DFT results

The (10-10) surface of NiTa3S6 (P6322) (ending in NiTa2S4 over Ta2S4) was studied in r2SCAN, where its shift of the outer S atoms toward the vacuum, relative to the slab midplane equals 0.10 Å, its shift of the outer Ni atoms toward the vacuum, relative to the slab midplane equals -0.46 Å and its shift of the outer Ta atoms toward the vacuum, relative to the slab midplane equals -0.31 Å. Within r2SCAN+U, the (110) surface of ZnFeF4 (Cmmm) (ending in F over Zn and, on the other side, ending in F over Fe) is found to have an averaged surface energy E_surf of 0.69 J/m2 and a half the trace of the mean surface stress tensor (tensile positive) of 1.0 N/m. A vacancy of Hf next to a vacancy of O in HfZrO4 (Pc) (an ordered alloy) was studied in HSE06 (remark: v_Hf–v_O(-4) may not be converged), where its metastable (4-/5-) defect level above the top of the valence band equals 5.58 eV and its metastable (4-/5-) defect level below the bottom of the conduction band equals 0.01 eV. Ba₂Si₃O₈(001) (P2₁, monoclinic) (top layer O, then Ba, from the bulk band edges) was studied in HSE06, where its VBM depth below vacuum equals 6.36 eV. BeZnSi2As4 (I-4) was studied in r2SCAN, where its nearest-neighbour Be–As distance equals 2.28 Å, its nearest-neighbour Si–As distance equals 2.36 Å and its nearest-neighbour Zn–As distance equals 2.42 Å. A neutral titanium-site vacancy (v_Ti) in TiV₃N₄ (Pm3̄m, cubic) (titanium chemical potential at its upper limit) was studied in r2SCAN, where its energy of formation equals 3.87 eV. He migration by the interstitial mechanism in Si3N4 (β-phase, charge 0) was studied in RPA+ on r2SCAN's orbitals (remark: In this method r2SCAN's two structures are level within 0.03 eV, so they probably aren't its own minimum and saddle, and its own barrier may be higher; this method missed its lab check), where its ΔE_m ([0 0 1] direction) equals 0.00 eV. Within r2SCAN+rVV10, C₂₀H₁₂Cd₃N₁₄S₆(110) (P1̄, triclinic) (top layer S (out of CS), then C (out of CS) and CdCN, from the bulk band edges) is found to have a VBM depth below vacuum of 6.55 eV. Within HSE06, the (201) surface of La5O2NS4 (C2/m) (ending in S over O, from the bulk band edges) is found to have an electron affinity (EA) of 3.11 eV. Within r2SCAN with HSE06 band edges, Ag vacancy in AgZnPS4 (Pna21) (in the growth that favours it most) (remark: further charges may be stable) is found to have a formation energy (E_F = E_g/2) of -0.29 eV. antiperovskite Fe₃PdN(111) (top layer N, then Fe₃Pd) was studied in r2SCAN, where its workfunction equals 5.68 eV. half-Heusler DyPtSb(311) (top layer half a layer of Dy, then Sb, from the bulk band edges) was studied in HSE06 (remark: 4f levels left out), where its VBM depth below vacuum equals 3.17 eV. Within r2SCAN+rVV10, YPSe₂S₂ (P1̄, triclinic) is found to have an exfoliation energy (E_exf) of 14.4 meV/Å^2, an E_exfol/atom of 52 meV atom⁻¹, a monolayer ionization potential of 6.43 eV and a monolayer electron affinity of 4.34 eV. Within r2SCAN with HSE06 band edges, a titanium-site vacancy (V_Ti) in MgAl₂TiO₆ (R3, rhombohedral) is found to have an unpaired-electron count n_unp at a net charge of -3 of 1 and an unpaired-electron count n_unp at a net charge of -4 of 0.00. Within HSE06, a pair made of a carbon dopant on an oxygen site and a carbon dopant on an oxygen site (C_O–C_O) in alpha-Al₂O₃ (R3̄c, rhombohedral) (remark: C_O–C_O(+8) may not be converged; the host may rearrange around C_O–C_O(+8); a level of C_O–C_O may be missing) is found to have a total magnetic moment in charge state +8 of 0 μB. Within r2SCAN, Nb₃P(110) (P4₂/n, tetragonal) (top layer Nb, then Nb and Nb) is found to have a surface energy γ of 1.99 J/m2.